Zr3Nb2Sn2Si (P63/mmc)
functional: r2SCAN
shear modulus μ: 63 GPa
modulus of elasticity in tension: 164 GPa

tetragonal LaBiOSeS (P4/nmm, #129)
functional: r2SCAN
average volume per atom: 24.2 Å3/atom

tetragonal Pb5Ti6SnO18 (P4mm, #99)
functional: r2SCAN+rVV10
bulk modulus B: 83 GPa

monoclinic YOsO4 (P2/c, #13)
functional: r2SCAN
average volume per atom: 12.3 Å3/atom

monoclinic Al2Hf3N5 (C2/m, #12)
functional: r2SCAN
mass density: 10.50 g/cm³
energy relative to competing phases: 293 meV/atom
cohesive energy per atom: 6.53 eV atom⁻¹
N(E_F): 0.24 per eV per atom

orthorhombic LiBe4BN4 (Pmmn, #59)
functional: HSE06
calculated lowest direct bandgap: 4.33 eV

Ca2La3V3O13 (P63/m)
functional: r2SCAN
average volume per atom: 14.5 Å3/atom

tetragonal Mn2RhGe (P4/mmm, #123)
functional: r2SCAN
shear modulus μ: 45 GPa
modulus of elasticity in tension: 121 GPa

trigonal V2O5 (P321, #150)
functional: r2SCAN+rVV10
shear modulus μ: 15 GPa
modulus of elasticity in tension: 26 GPa

orthorhombic YPaOs (Pnma, #62)
functional: r2SCAN
formation energy from the elements: -0.34 eV atom⁻¹

tetragonal RbHgO (I4/mmm, #139)
functional: r2SCAN
average volume per atom: 27.6 Å3/atom

triclinic CrSnSeO4 (P1, #1)
functional: r2SCAN+U+rVV10
mass density: 5.50 g/cm³
energy relative to competing phases: 49 meV/atom